CdCs₂O₄Sn (I4̄), Mössbauer signal from 119Sn nuclei
functional: r²SCAN
Sn isomer shift relative to CaSnO₃ or SnO₂: 0.60 mm/s
nuclear quadrupole splitting of Sn: -0.37 mm/s
V_zz at the Sn nucleus: 4.47 ×10²¹ V/m²
(V_xx − V_yy)/V_zz at the Sn site: 0.00